DFT results

Q: What does DFT (PBEsol) give for a neutral missing cobalt atom in Rh3Co [P63/mmc] (periodic cell with 24 atoms)?
A: The density of states within about 0.4 eV of the Fermi level is 1.422 states/eV per atom, the spin polarisation near the Fermi level is 6.68 %, the net spin moment of the cell is 15.45 μB and the largest spin moment on one atom is 1.919 μB.

Q: What does DFT (PBEsol) give for YLuZr2Co2Ni2Al2 [Pmm2]?
A: The density of states within about 0.4 eV of the Fermi level is 0.920 states/eV per atom and the energy of mixing from YZrCoNiAl and LuZrCoNiAl in the Pmm2 structure is -0.914 meV/atom.

Task: estimate the SOGGA result for a neutral Sr vacancy in Sr3PtGa3Ge2 [P31m] (27-atom cell).
Answer: density of states within about 0.4 eV of the Fermi level 0.419 states/eV per atom

Task: estimate the DFT (PBEsol) result for VGa2Al8 [P-1].
Answer: density of states within about 0.4 eV of the Fermi level 0.429 states/eV per atom

Task: estimate the DFT (PBEsol) result for Nb substituting for Co in VCo3 [Pm-3m] (1 in 24).
Answer: density of states within about 0.4 eV of the Fermi level 1.045 states/eV per atom

Task: estimate the HSE06 hybrid DFT result for ScAgGa [P-6m2].
Answer: density of states within about 0.4 eV of the Fermi level 0.489 states/eV per atom, shear modulus (Hill average) 52.45 GPa, Young's modulus (Hill average) 131.7 GPa, elastic constant C11 189.5 GPa, elastic constant C12 67.47 GPa and elastic constant C13 47.97 GPa

Task: estimate the r2SCAN meta-GGA result for a neutral missing nickel atom in CeNiSb2 [P4/nmm] (periodic cell with 32 atoms).
Answer: density of states within about 0.4 eV of the Fermi level 1.865 states/eV per atom

Task: estimate the HSE06 hybrid DFT result for a neutral missing tantalum atom in Ta4Al5 [I4/mmm] (periodic cell with 27 atoms).
Answer: density of states within about 0.4 eV of the Fermi level 0.369 states/eV per atom

Task: estimate the r²SCAN+D3(BJ) result for a substitutional phosphorus impurity at the sulfur site (site 1 of 3) in TiPt4S3Se7 [P3m1] (1 out of 9).
Answer: density of states within about 0.4 eV of the Fermi level 0.195 states/eV per atom

Q: What does BLYP give for YRuZn2 [I4/mmm]?
A: The density of states within about 0.4 eV of the Fermi level is 0.375 states/eV per atom.

Q: What does r²SCAN+D3(BJ)+SOC give for Hf5C3Sn2 [C2/m]?
A: The density of states within about 0.4 eV of the Fermi level is 0.263 states/eV per atom.

Task: estimate the vdW-DF-C09 result for a neutral Pd vacancy in Y2Pd2Ga3 [C2/m] (28-atom cell).
Answer: density of states within about 0.4 eV of the Fermi level 0.599 states/eV per atom

Task: estimate the DFT (PBEsol) result for a substitutional carbon impurity at the boron site (site 2 of 6) in Na3B20 [P2/m] (1 out of 40).
Answer: density of states within about 0.4 eV of the Fermi level 0.047 states/eV per atom

Q: What does DFT (PBEsol) give for a substitutional arsenic impurity at the germanium site in Co3Ga2Ge [Cmmm] (1 out of 4)?
A: The density of states within about 0.4 eV of the Fermi level is 0.571 states/eV per atom, the spin polarisation near the Fermi level is 10.24 %, the net spin moment of the cell is 6.573 μB and the largest spin moment on one atom is 0.610 μB.

Q: What does OFR2 give for a substitutional lead impurity at the aluminum site in Cu3Al [Pm-3n] (1 out of 8)?
A: The density of states within about 0.4 eV of the Fermi level is 0.256 states/eV per atom.

Task: estimate the DFT (PBEsol) result for Ca3Ni8In [R3m].
Answer: density of states within about 0.4 eV of the Fermi level 0.874 states/eV per atom, shear modulus (Hill average) 53.51 GPa, Young's modulus (Hill average) 139.4 GPa, elastic constant C11 192.6 GPa, elastic constant C12 84.52 GPa and elastic constant C13 76.20 GPa

Q: What does r2SCAN meta-GGA give for a neutral missing platinum atom (4-fold site) in BaPt2As2 [I4/mmm] (periodic cell with 30 atoms)?
A: The density of states within about 0.4 eV of the Fermi level is 0.329 states/eV per atom.

Q: What does r2SCAN meta-GGA give for Sr substituting for Ba in BaSn2Ge2 [I4/mmm] (1 in 5)?
A: The density of states within about 0.4 eV of the Fermi level is 0.361 states/eV per atom.

Task: estimate the DFT (PBEsol) result for a substitutional silver impurity at the palladium site (11-fold site) in hexagonal Pd2Ge (8.33% Ag-doped).
Answer: density of states within about 0.4 eV of the Fermi level 0.194 states/eV per atom

Q: What does DFT (PBEsol) give for ordered Hf0.5Zr0.5As0.5P0.5 [P63mc]?
A: The density of states within about 0.4 eV of the Fermi level is 0.257 states/eV per atom.

Q: What does HSE06 hybrid DFT give for a substitutional lutetium impurity at the titanium site (11-fold site) in Ti2Sn [P63/mmc] (25% Lu-doped)?
A: The density of states within about 0.4 eV of the Fermi level is 0.664 states/eV per atom.

Task: estimate the r²SCAN+D3(BJ) result for a neutral hydrogen interstitial in Rh2Cu5 [P-1] (periodic cell with 28 atoms).
Answer: density of states within about 0.4 eV of the Fermi level 0.847 states/eV per atom

Q: What does HSE06 hybrid DFT give for PdNiSn4 [P21/c]?
A: The density of states within about 0.4 eV of the Fermi level is 0.289 states/eV per atom.

Task: estimate the GAM result for a substitutional mercury impurity at the indium site (next to 5 In and 6 Pd) in PdIn [C2/m] (1 out of 15).
Answer: density of states within about 0.4 eV of the Fermi level 0.383 states/eV per atom

Q: What does BEEF-vdW give for a substitutional oxygen impurity at the nitrogen site in HfMoN [P4/nmm] (1 out of 8)?
A: The density of states within about 0.4 eV of the Fermi level is 0.385 states/eV per atom.

Task: estimate the r²SCAN+D3(BJ) result for a neutral missing silicon atom in V4C2Si [Cmcm] (periodic cell with 42 atoms).
Answer: density of states within about 0.4 eV of the Fermi level 0.587 states/eV per atom

Task: estimate the HSE06 hybrid DFT result for a neutral Zr vacancy in LaZrPd6 [P4/mmm] (32-atom cell) (remark: doubtful).
Answer: density of states within about 0.4 eV of the Fermi level 0.240 states/eV per atom

Task: estimate the optB86b-vdW result for a substitutional tantalum impurity at the hafnium site in HfMoCr4 [F-43m] (1 out of 4).
Answer: density of states within about 0.4 eV of the Fermi level 1.174 states/eV per atom

Task: estimate the HISS result for a substitutional tantalum impurity at the niobium site in NbMo4 [I4/m] (1 out of 5).
Answer: density of states within about 0.4 eV of the Fermi level 0.383 states/eV per atom

Task: estimate the HSE03+SOC result for Ta5Al3 [Fmmm].
Answer: density of states within about 0.4 eV of the Fermi level 0.429 states/eV per atom

Q: What does r2SCAN meta-GGA give for a neutral missing strontium atom (site 2 of 2) in Sr3ScTi2O9 [P-3m1] (periodic cell with 30 atoms)?
A: The density of states within about 0.4 eV of the Fermi level is 0.585 states/eV per atom.

Task: estimate the r²SCAN+D3(BJ) result for ordered TaW1.5Mo0.5N3 [Cm].
Answer: density of states within about 0.4 eV of the Fermi level 0.451 states/eV per atom